Calculated properties

InCu2Sn4 in R-3m, +2% biaxial strain in the (11-20) plane by optB86b-vdW => DOS within ~0.2 eV of E_F 0.414 states/eV per atom
rhombohedral FeCr₃Mo₂ in R3̄m, No. 166, uniaxial strain ∥ [112̄0]: -1.5% by PET-OMat-S (machine-learned potential) => frequency of the lowest Γ-point optical mode (negative values denote imaginary frequencies) 129.2 cm-1